Relaxed structures from a DFT study of CoCp2 adsorbed on bare TiN(100)

They can include metastable forms and reference structures, such as a clean host or a free molecule. Learned potentials proposed many of the starting structures, and made any amorphous part.

A slab (C10CoH10N52Ti52, net moment 1.4 μB), relaxed in r2SCAN+rVV10 with the first 52 atoms held:
125
Lattice="10.77 0 0 0 10.77 0 0 0 27" pbc="T T F"
N 0 0 5
Ti 2.071 0.414 5
N 4.142 0.828 5
Ti 6.213 1.243 5
N 8.285 1.657 5
Ti 10.356 2.071 5
N 1.657 2.485 5
Ti 3.728 2.9 5
N 5.799 3.314 5
Ti 7.87 3.728 5
N 9.941 4.142 5
Ti 1.243 4.557 5
N 3.314 4.971 5
Ti 5.385 5.385 5
N 7.456 5.799 5
Ti 9.527 6.213 5
N 0.828 6.628 5
Ti 2.9 7.042 5
N 4.971 7.456 5
Ti 7.042 7.87 5
N 9.113 8.285 5
Ti 0.414 8.699 5
N 2.485 9.113 5
Ti 4.557 9.527 5
N 6.628 9.941 5
Ti 8.699 10.356 5
Ti 0 0 7.112
N 2.071 0.414 7.112
Ti 4.142 0.828 7.112
N 6.213 1.243 7.112
Ti 8.285 1.657 7.112
N 10.356 2.071 7.112
Ti 1.657 2.485 7.112
N 3.728 2.9 7.112
Ti 5.799 3.314 7.112
N 7.87 3.728 7.112
Ti 9.941 4.142 7.112
N 1.243 4.557 7.112
Ti 3.314 4.971 7.112
N 5.385 5.385 7.112
Ti 7.456 5.799 7.112
N 9.527 6.213 7.112
Ti 0.828 6.628 7.112
N 2.9 7.042 7.112
Ti 4.971 7.456 7.112
N 7.042 7.87 7.112
Ti 9.113 8.285 7.112
N 0.414 8.699 7.112
Ti 2.485 9.113 7.112
N 4.557 9.527 7.112
Ti 6.628 9.941 7.112
N 8.699 10.356 7.112
N 0 0 9.243
Ti 2.071 0.413 9.222
N 4.143 0.828 9.24
Ti 6.217 1.24 9.228
N 8.285 1.656 9.243
Ti 10.354 2.067 9.226
N 1.657 2.484 9.24
Ti 3.729 2.898 9.223
N 5.801 3.313 9.24
Ti 7.872 3.727 9.222
N 9.941 4.143 9.241
Ti 1.241 4.555 9.222
N 3.313 4.971 9.239
Ti 5.386 5.385 9.222
N 7.456 5.8 9.24
Ti 9.525 6.22 9.227
N 0.826 6.628 9.242
Ti 2.896 7.043 9.221
N 4.971 7.457 9.24
Ti 7.048 7.875 9.228
N 9.113 8.285 9.247
Ti 0.406 8.7 9.229
N 2.484 9.113 9.24
Ti 4.56 9.529 9.223
N 6.628 9.941 9.242
Ti 8.699 10.351 9.208
Ti 10.763 0 11.247
Ti 4.144 0.826 11.232
Ti 8.287 1.645 11.245
Ti 1.657 2.482 11.231
Ti 5.803 3.313 11.231
Ti 9.939 4.139 11.232
Ti 3.313 4.971 11.23
Ti 7.457 5.801 11.23
Ti 0.824 6.628 11.232
Ti 4.97 7.457 11.228
Ti 2.485 9.114 11.229
Ti 9.108 8.302 11.275
Ti 6.635 9.943 11.251
N 8.702 10.362 11.279
N 2.073 0.414 11.387
N 6.21 1.244 11.377
N 10.358 2.075 11.377
N 3.729 2.899 11.383
N 7.869 3.729 11.387
N 1.243 4.556 11.383
N 5.384 5.385 11.383
N 9.526 6.212 11.391
N 2.898 7.041 11.383
N 7.034 7.863 11.364
N 0.422 8.697 11.37
N 4.556 9.526 11.388
H 8.775 7.852 13.993
C 8.758 8.934 13.973
H 6.564 9.398 14.044
C 7.587 9.755 14.049
C 9.886 9.794 14.146
C 7.999 0.35 14.171
C 9.42 0.374 14.225
H 7.339 1.202 14.246
H 0.147 9.476 14.193
H 10.038 1.252 14.34
Co 8.661 10.018 15.835
H 8.505 7.588 17.364
H 6.396 9.261 17.395
C 8.546 8.661 17.466
C 7.434 9.547 17.474
C 7.923 0.112 17.634
H 10.736 9.082 17.555
C 9.722 9.452 17.557
C 9.334 0.054 17.683
H 7.319 1.005 17.682
H 10.005 0.894 17.776

A slab (C10CoH10N52Ti52, net moment 1.4 μB), relaxed in r2SCAN+rVV10 with the first 52 atoms held:
125
Lattice="10.77 0 0 0 10.77 0 0 0 27" pbc="T T F"
N 0 0 5
Ti 2.071 0.414 5
N 4.142 0.828 5
Ti 6.213 1.243 5
N 8.285 1.657 5
Ti 10.356 2.071 5
N 1.657 2.485 5
Ti 3.728 2.9 5
N 5.799 3.314 5
Ti 7.87 3.728 5
N 9.941 4.142 5
Ti 1.243 4.557 5
N 3.314 4.971 5
Ti 5.385 5.385 5
N 7.456 5.799 5
Ti 9.527 6.213 5
N 0.828 6.628 5
Ti 2.9 7.042 5
N 4.971 7.456 5
Ti 7.042 7.87 5
N 9.113 8.285 5
Ti 0.414 8.699 5
N 2.485 9.113 5
Ti 4.557 9.527 5
N 6.628 9.941 5
Ti 8.699 10.356 5
Ti 0 0 7.112
N 2.071 0.414 7.112
Ti 4.142 0.828 7.112
N 6.213 1.243 7.112
Ti 8.285 1.657 7.112
N 10.356 2.071 7.112
Ti 1.657 2.485 7.112
N 3.728 2.9 7.112
Ti 5.799 3.314 7.112
N 7.87 3.728 7.112
Ti 9.941 4.142 7.112
N 1.243 4.557 7.112
Ti 3.314 4.971 7.112
N 5.385 5.385 7.112
Ti 7.456 5.799 7.112
N 9.527 6.213 7.112
Ti 0.828 6.628 7.112
N 2.9 7.042 7.112
Ti 4.971 7.456 7.112
N 7.042 7.87 7.112
Ti 9.113 8.285 7.112
N 0.414 8.699 7.112
Ti 2.485 9.113 7.112
N 4.557 9.527 7.112
Ti 6.628 9.941 7.112
N 8.699 10.356 7.112
Ti 2.073 0.412 9.222
N 4.143 0.828 9.24
Ti 6.215 1.242 9.223
N 8.285 1.655 9.239
Ti 10.355 2.068 9.221
N 1.657 2.485 9.239
Ti 3.73 2.901 9.223
N 5.8 3.315 9.24
Ti 7.869 3.731 9.222
N 9.941 4.143 9.24
Ti 1.242 4.558 9.222
N 3.314 4.972 9.24
Ti 5.388 5.388 9.228
N 7.457 5.8 9.242
Ti 9.523 6.221 9.228
N 0.827 6.628 9.24
Ti 2.9 7.043 9.221
N 4.972 7.456 9.242
Ti 7.047 7.871 9.209
N 9.112 8.284 9.247
Ti 0.406 8.697 9.227
N 2.485 9.112 9.241
Ti 4.561 9.527 9.226
N 6.628 9.942 9.243
Ti 8.698 10.347 9.229
N 0 10.768 9.241
Ti 4.145 0.829 11.231
Ti 8.284 1.657 11.228
Ti 1.657 2.485 11.23
Ti 5.802 3.316 11.232
Ti 9.941 4.141 11.228
Ti 3.315 4.974 11.231
Ti 7.455 5.806 11.248
Ti 0.827 6.629 11.23
Ti 4.981 7.459 11.243
Ti 2.489 9.111 11.231
Ti 6.628 9.935 11.248
Ti 0 10.766 11.232
N 7.035 7.872 11.283
Ti 9.096 8.28 11.279
N 2.072 0.415 11.383
N 6.214 1.245 11.388
N 10.357 2.07 11.383
N 3.728 2.9 11.384
N 7.872 3.728 11.388
N 1.243 4.556 11.383
N 5.384 5.383 11.38
N 9.534 6.206 11.365
N 2.899 7.041 11.386
N 0.416 8.699 11.39
N 4.553 9.529 11.377
N 8.702 10.365 11.366
C 8.51 8.016 13.958
H 9.592 8.058 13.975
H 8.096 5.816 14.088
C 7.717 6.83 14.08
C 7.626 9.128 14.122
H 7.922 10.167 14.143
C 6.345 7.213 14.209
C 6.288 8.635 14.228
H 5.508 6.537 14.308
H 5.398 9.235 14.34
Co 7.451 7.946 15.841
H 9.907 7.918 17.334
H 8.306 5.756 17.454
C 7.987 6.786 17.506
C 8.834 7.925 17.452
C 8.006 9.077 17.519
H 8.34 10.102 17.48
C 6.638 7.235 17.673
C 6.649 8.647 17.679
H 5.767 6.603 17.754
H 5.788 9.292 17.765
